Computed values

## GeS (100) with a TiC (100) overlayer
r²SCAN+rVV10 with HSE06 band edges results
remark: this method failed a lab check: a barrier's change between two metals on one substrate
electron Schottky barrier: 1.15 eV
hole Schottky barrier: 0.541 eV

## ThCl4 (001) with a Fe (100) overlayer
r²SCAN+rVV10 with HSE06 band edges results
remark: this method failed a lab check: a barrier's change between two metals on one substrate
electron Schottky barrier: 0.747 eV
hole Schottky barrier: 4.33 eV

## PtGe2 deposited on InP (110)
r²SCAN with HSE06 band edges results
remark: this method failed a lab check: a barrier's change between two contacts on one III–V crystal; this method failed a lab check: a barrier's change between two nitrides or other such compounds on Si or Ge
electron Schottky barrier: 0.531 eV
hole Schottky barrier: 0.805 eV

## orthorhombic CaSnO3 (001) with a body-centered cubic W (110) overlayer, fit 2
r²SCAN+rVV10 with HSE06 band edges results
remark: this method failed a lab check: a barrier's change between two metals on one substrate
electron Schottky barrier: 0.0548 eV
hole Schottky barrier: 4.15 eV

## GeAsSe (001) with a Pb (100) overlayer
r²SCAN+rVV10 with HSE06 band edges results
remark: this method failed a lab check: a barrier's change between two metals on one substrate
electron Schottky barrier: 0.648 eV
hole Schottky barrier: 1.63 eV

## Au (111) coating on K2NiF4-type Sr2TiO4 (001)
r²SCAN+rVV10 with HSE06 band edges results
electron Schottky barrier: 1.84 eV

## LaTaO4 (100) with an Ag (111) overlayer, fit 3
r²SCAN+rVV10 with HSE06 band edges results
remark: this method failed a lab check: a barrier's change between two metals on one substrate
electron Schottky barrier: 1.50 eV
hole Schottky barrier: 3.50 eV

## KTbS2 (0001) with an Au (111) overlayer, fit 3
r²SCAN+rVV10 with HSE06 band edges results
remark: this method failed a lab check: a barrier's change between two metals on one substrate; 4f levels left out
electron Schottky barrier: 2.86 eV
hole Schottky barrier: 0.278 eV

## BaCu2O2 (100) with a Ti (0001) overlayer
r²SCAN+rVV10 with HSE06 band edges results
remark: this method failed a lab check: a barrier's change between two metals on one substrate
electron Schottky barrier: 0.403 eV
hole Schottky barrier: 2.18 eV

## ScPO4 (110) with a ScAl3 (100) overlayer
r²SCAN+rVV10 with HSE06 band edges results
remark: this method failed a lab check: a barrier's change between two metals on one substrate
electron Schottky barrier: 1.54 eV
hole Schottky barrier: 5.17 eV

## As2O5 (101) with an Al (111) overlayer
r²SCAN+rVV10 with HSE06 band edges results
remark: this method failed a lab check: a barrier's change between two metals on one substrate
electron Schottky barrier: 0.0798 eV
hole Schottky barrier: 3.71 eV

## GeAsSe (001) with a ZrH2 (112) overlayer
r²SCAN+rVV10 with HSE06 band edges results
remark: this method failed a lab check: a barrier's change between two metals on one substrate
electron Schottky barrier: 1.04 eV
hole Schottky barrier: 1.24 eV